## titanium nickel antimonide TiNi3Sb4 in #164
r2SCAN+rVV10 results
ΔH_f: -0.34 eV/atom